Calculated properties

| Compound | System | Method | Remark | Result |
|---|---|---|---|---|
| a shorted capacitor of polar (Pca21) Hf0.5Zr0.5O2 (001) on Ti-ended TiN(111) and under W(110) | 8 cation planes thick, ordered alloy, rock-salt TiN and bcc W strained to fit the film, abrupt single-domain model, polarization counted from cubic fluorite, polarized toward the top interface, planes counted from the interface that the polarization points away from | r²SCAN+rVV10 | not checked against measurements | mean Bader charge per cation in cation plane 1 2.24 e; mean Bader charge per cation in cation plane 2 2.66 e; mean Bader charge per cation in cation plane 3 2.67 e; mean Bader charge per cation in cation plane 4 2.67 e; mean Bader charge per cation in cation plane 5 2.67 e; mean Bader charge per cation in cation plane 6 2.67 e |
| short-circuited Ru(0001)/wurtzite AlN(0001)/Ru(0001) capacitor | 12 cation planes thick, hcp Ru strained to fit the film, abrupt single-domain model, planes counted from the interface that the polarization points away from | r²SCAN+rVV10 | not checked against measurements | mean Bader charge per cation in cation plane 1 2.39 e; mean Bader charge per cation in cation plane 2 2.40 e; mean Bader charge per cation in cation plane 3 2.40 e; mean Bader charge per cation in cation plane 4 2.40 e; mean Bader charge per cation in cation plane 5 2.40 e; mean Bader charge per cation in cation plane 6 2.40 e |
| short-circuited thin-film capacitor of (001)-oriented P4mm PbZr0.5Ti0.5O3 contacted by the NbO2 planes of two SrNbO3(001) electrodes | 17 cation planes thick, ending in PbO, ordered alloy, cubic perovskite SrNbO3 strained to fit the film, abrupt single-domain model, planes counted from the interface that the polarization points away from | r²SCAN+rVV10 | not checked against measurements | mean Bader charge per cation in cation plane 1 1.42 e; mean Bader charge per cation in cation plane 2 2.45 e; mean Bader charge per cation in cation plane 3 1.40 e; mean Bader charge per cation in cation plane 4 2.46 e; mean Bader charge per cation in cation plane 5 1.40 e; mean Bader charge per cation in cation plane 6 2.45 e |
| shorted capacitor of monoclinic (P21/c) HfO2 (001) between Ti-ended TiN(111) electrodes | 8 cation planes thick, clamped to the polar phase's lattice, twofold axis a along the polar phase's long axis, rock-salt TiN strained to fit the film, abrupt single-domain model, planes counted from an interface, mean of both sides | r²SCAN+rVV10 | not checked against measurements | mean Bader charge per cation in cation plane 1 1.98 e; mean Bader charge per cation in cation plane 2 2.64 e; mean Bader charge per cation in cation plane 3 2.64 e; mean Bader charge per cation in cation plane 4 2.64 e |
| a shorted capacitor of polar (Pca21) Hf0.5Zr0.5O2 (001) between Si-ended CoSi2(001) electrodes | 12 cation planes thick, ordered alloy, fluorite-type CoSi2 strained to fit the film, abrupt single-domain model, polarization counted from cubic fluorite, planes counted from the interface that the polarization points away from | r²SCAN+rVV10 | not checked against measurements; the electrode is strained by up to 5.1% | mean Bader charge per cation in cation plane 1 2.59 e; mean Bader charge per cation in cation plane 2 2.67 e; mean Bader charge per cation in cation plane 3 2.67 e; mean Bader charge per cation in cation plane 4 2.67 e; mean Bader charge per cation in cation plane 5 2.67 e; mean Bader charge per cation in cation plane 6 2.67 e |
| Ru/o-Hf0.5Zr0.5O2/Ru stack in short circuit ((111)-oriented Pca2_1 film, (0001)-oriented metal) | 6 cation planes thick, ordered alloy, hcp Ru strained to fit the film, abrupt single-domain model, polarization counted from cubic fluorite, with 1/4 O added for each outermost cation at its top interface, polarized toward the top interface, planes counted from the interface that the polarization points away from | r²SCAN+rVV10 | not checked against measurements | mean Bader charge per cation in cation plane 1 2.57 e; mean Bader charge per cation in cation plane 2 2.67 e; mean Bader charge per cation in cation plane 3 2.67 e; mean Bader charge per cation in cation plane 4 2.67 e; mean Bader charge per cation in cation plane 5 2.67 e; mean Bader charge per cation in cation plane 6 2.58 e |
| WZ Al0.75Sc0.25N(0001) between B-terminated ZrB2(0001) plates with no voltage across them | 8 cation planes thick, ordered alloy with zigzag chains of the rarer cation, AlB2-type ZrB2 strained to fit the film, abrupt single-domain model, planes counted from the interface that the polarization points away from | r²SCAN+rVV10 | not checked against measurements | mean Bader charge per cation in cation plane 1 2.26 e; mean Bader charge per cation in cation plane 2 2.27 e; mean Bader charge per cation in cation plane 3 2.26 e; mean Bader charge per cation in cation plane 4 2.26 e; mean Bader charge per cation in cation plane 5 2.26 e; mean Bader charge per cation in cation plane 6 2.26 e |
| a shorted capacitor of tetragonal (P4mm) PbTiO3 (001) between Pt(001) electrodes | 13 cation planes thick, ending in PbO, fcc Pt strained to fit the film, abrupt single-domain model, planes counted from the interface that the polarization points away from | r²SCAN+rVV10 | not checked against measurements | mean Bader charge per cation in cation plane 1 1.43 e; mean Bader charge per cation in cation plane 2 2.29 e; mean Bader charge per cation in cation plane 3 1.43 e; mean Bader charge per cation in cation plane 4 2.29 e; mean Bader charge per cation in cation plane 5 1.43 e; mean Bader charge per cation in cation plane 6 2.29 e |
| short-circuited TiN(111)/ZrO2(001)/TiN(111) capacitor with a polar Pca2_1 film and Ti-terminated electrodes | monodomain film 8 cation layers thick, rock-salt TiN strained into registry with it, atomically sharp interfaces, cubic fluorite taken as zero polarization, layer count starting next to the electrode that P points away from | r²SCAN+rVV10 | not checked against measurements | mean Bader charge per cation in cation plane 1 2.20 e; mean Bader charge per cation in cation plane 2 2.67 e; mean Bader charge per cation in cation plane 3 2.68 e; mean Bader charge per cation in cation plane 4 2.68 e; mean Bader charge per cation in cation plane 5 2.68 e; mean Bader charge per cation in cation plane 6 2.67 e |
| short-circuited thin-film capacitor of (001)-oriented P4mm BaTiO3 contacted by the SrO planes of two SrRuO3(001) electrodes | 17 cation planes thick, ending in TiO2, cubic perovskite SrRuO3 strained to fit the film, abrupt single-domain model, with Zr in place of all the outermost cations at its top interface, polarized toward the top interface, planes counted from the interface that the polarization points away from | r²SCAN+rVV10 | not checked against measurements | mean Bader charge per cation in cation plane 1 2.30 e; mean Bader charge per cation in cation plane 2 1.56 e; mean Bader charge per cation in cation plane 3 2.30 e; mean Bader charge per cation in cation plane 4 1.56 e; mean Bader charge per cation in cation plane 5 2.30 e; mean Bader charge per cation in cation plane 6 1.56 e |
| (0001)-oriented wurtzite AlN between short-circuited (110)-oriented CoAl electrodes | 8 cation layers thick, CsCl-type CoAl strained to match the film, single domain with abrupt interfaces, layers numbered along the polarization direction | r²SCAN+rVV10 | not checked against measurements | mean Bader charge per cation in cation plane 1 2.39 e; mean Bader charge per cation in cation plane 2 2.40 e; mean Bader charge per cation in cation plane 3 2.40 e; mean Bader charge per cation in cation plane 4 2.40 e; mean Bader charge per cation in cation plane 5 2.40 e; mean Bader charge per cation in cation plane 6 2.40 e |
| parallel-plate capacitor of wurtzite-type GaN(0001) with both Al(111) plates grounded | 8 cation planes thick, fcc Al strained to fit the film, single domain, planes counted from the interface that the polarization points away from | r²SCAN+rVV10 | not checked against measurements; an electrode reconstructed; an interface reacted | mean Bader charge per cation in cation plane 1 0.03 e; mean Bader charge per cation in cation plane 2 1.61 e; mean Bader charge per cation in cation plane 3 1.62 e; mean Bader charge per cation in cation plane 4 1.62 e; mean Bader charge per cation in cation plane 5 1.62 e; mean Bader charge per cation in cation plane 6 1.62 e |
| a shorted capacitor of wurtzite AlN (0001) between Rh(111) electrodes | 8 cation planes thick, fcc Rh strained to fit the film, abrupt single-domain model, planes counted from the interface that the polarization points away from | r²SCAN+rVV10 | not checked against measurements | mean Bader charge per cation in cation plane 1 2.39 e; mean Bader charge per cation in cation plane 2 2.40 e; mean Bader charge per cation in cation plane 3 2.40 e; mean Bader charge per cation in cation plane 4 2.40 e; mean Bader charge per cation in cation plane 5 2.40 e; mean Bader charge per cation in cation plane 6 2.40 e |
| parallel-plate capacitor of wurtzite-type Al0.67Sc0.33N(0001) with both Pt(111) plates grounded | 8 cation planes thick, ordered alloy with zigzag chains of the rarer cation, fcc Pt strained to fit the film, abrupt single-domain model, with 1/3 N added for each outermost cation at its top interface, polarized away from the top interface, planes counted from the interface that the polarization points away from | r²SCAN+rVV10 | not checked against measurements | mean Bader charge per cation in cation plane 1 2.22 e; mean Bader charge per cation in cation plane 2 2.23 e; mean Bader charge per cation in cation plane 3 2.23 e; mean Bader charge per cation in cation plane 4 2.23 e; mean Bader charge per cation in cation plane 5 2.23 e; mean Bader charge per cation in cation plane 6 2.23 e |
| short-circuited TaC(111)/Hf0.5Zr0.5O2(001)/TaC(111) capacitor with a polar Pca2_1 film and Ta-terminated electrodes | 8 cation planes thick, ordered alloy, rock-salt TaC strained to fit the film, abrupt single-domain model, polarization counted from cubic fluorite, planes counted from the interface that the polarization points away from | r²SCAN+rVV10 | not checked against measurements | mean Bader charge per cation in cation plane 1 2.34 e; mean Bader charge per cation in cation plane 2 2.66 e; mean Bader charge per cation in cation plane 3 2.67 e; mean Bader charge per cation in cation plane 4 2.67 e; mean Bader charge per cation in cation plane 5 2.67 e; mean Bader charge per cation in cation plane 6 2.67 e |